Simulation summary

According to LC-ωPBE-D3(BJ)/SMD//B3LYP-D4, Nb-O bond breaking by H3PO4(aq) in Nb2O5 modeled as a NbO(OH)2-ONbO(OH)2 cluster (1 M etchant, 3 more waters treated explicitly, bond from the metal to the incoming group forms first) (remark: this method missed its lab check; includes the metal's uptake of water; the metal may hold too few waters; forms with a further bridge, which can be much lower, were left out) has a Gibbs energy of the reactant complex relative to the separated reactants (25 °C) of -25.4 kJ/mol, a Gibbs energy of the first transition state relative to the separated reactants (Nb-O forms, 25 °C) of -17.2 kJ/mol, a Gibbs energy of the intermediate relative to the separated reactants (with the bond whole and a new group other than water on the metal, 25 °C) of -60.9 kJ/mol, a Gibbs energy of the second transition state relative to the separated reactants (Nb-O breaks, 25 °C) of -24.6 kJ/mol and a Gibbs energy of the product complex relative to the separated reactants (25 °C) of -39.5 kJ/mol.
According to r2SCAN+rVV10, the reaction HF(g) → HF(surface, split or whole) on (0001) surface of hexagonal La<sub>2</sub>O<sub>3</sub>, initially bare, after adsorbing 7.5 HF per square nanometre (1.20 nm² supercell) (remark: not checked against measurements; a rebuilt layer, which a real surface needn't reach) has a mean reaction energy (from zero up to this coverage) of -2.65 eV and a mean reaction energy (from 5.8 per nm² up to this coverage) of -2.93 eV.
According to rev-vdW-DF2, the reaction Si<sub>3</sub>H<sub>8</sub>* → SiH<sub>3</sub>SiH<sub>2</sub>* + SiH<sub>3</sub>* on Si-terminated TaSi<sub>2</sub>(10-12) precovered with 3.9 N(CH<sub>3</sub>)<sub>2</sub> per nm² (supercell area of 1.53 nm²) (remark: not checked against measurements; an adsorbed state may be short-lived; it may split as it lands; the surface itself rearranges; the layer rearranges into a higher form than its reference, and a lower one may exist) has a reaction energy (each species adsorbed separately) of -0.98 eV.
At the r²SCAN level, an N vacancy decorated with 2 F atoms in the interfacial region of Si<sub>2</sub>N<sub>2</sub>O on Si(001) (0.2 Å from interface 1 on the Si side) (remark: one site in one model; includes a wider rearrangement of the stack; not checked against measurements) shows a binding energy (positive if bound) relative to 2 free F atoms (charge 0 before and after) of 10.38 eV.
According to rev-vdW-DF2, inward migration of F at the mixed Ru/Si-terminated (110) surface of CsCl-type RuSi (F coverage 1.4 atoms/nm², from the most stable surface site to the most stable subsurface site up to 2.15 Å deep) (remark: not checked against measurements; the shallow and deep sites lie at nearly one depth; the saddle leads to a state with a displaced host atom) has an overall barrier (without zero-point energy) of 5.14 eV.
At the HSE06 level, an Al-on-Si substitution paired with a C-on-Si substitution (Al<sub>Si</sub>–C<sub>Si</sub>) in alpha-quartz silicon(IV) oxide (P3<sub>2</sub>21) (net magnetization 2 μB (q = +1), 1 μB (q = 0)) (remark: such values missed their lab check) shows an effective phonon energy (charge +1, along the +1/0 configuration coordinate) of 34 meV, a relaxation energy (charge 0, from the geometry of charge +1) of 1.33 eV, a Huang Rhys factor (charge 0, from the geometry of charge +1) of 25, an effective phonon energy (charge 0, along the +1/0 configuration coordinate) of 46 meV and an emission width at 0 K (electron capture at charge +1) of 0.71 eV.
At the HSE06 level, Ca on Hf's site next to Ta on Hf's site in monoclinic HfO2 (P21/c) (in its lowest form at each charge) (remark: the pair may not be bound; not checked against measurements) shows a transition level above valence band (-2/-3) of 5.65 eV, a pressure coefficient of the transition level's height above the valence band (-2/-3) of 26 meV/GPa and a pressure coefficient of the transition level's depth below the conduction band (-2/-3) of -25 meV/GPa.
According to HSE06, an Al-on-Y substitution paired with an O monovacancy (Al<sub>Y</sub>–V<sub>O</sub>) in C-type yttrium sesquioxide (charge -1, spin 1/2, on the Y site with 6 O at a mean 2.28 Å, about C1 symmetry, nucleus: Y with 5 O at 2.24 to 2.36 Å, with the most spin) (remark: hardly checked against measurements for such a metal; the orbital term is left out, and may be large; the isotropic part lacks core polarization) has a principal ⁸⁹Y hyperfine value (smallest in size) of -10.9 MHz, a principal ⁸⁹Y hyperfine value (middle in size) of -15.7 MHz and a principal ⁸⁹Y hyperfine value (largest in size) of -25.6 MHz.